r2SCAN gives Mg2Ag3Zn (Cmmm) (spin-unpolarized) a formation energy of -0.2 eV per atom.
r²SCAN+rVV10 gives the (110) surface of Ta3Nb2 (I4/mmm) a surface energy of 2.7 J/m².